Within r²SCAN, LiSrRhF6 (space group P312) is found to have a formation energy of -2.94 eV/atom.
Within PBEsol, IrLaZn (space group P-6m2) is found to have a formation energy of -0.48 eV/atom.